1. Y at the Σ5 (210)[001] symmetric tilt grain boundary in bcc Mo, substituting on the most compressed Mo site, one solute atom per 0.89 nm²: r²SCAN (remark: this method missed its lab check) segregation energy from a substitutional site in bulk Mo (negative if bound) -0.54 eV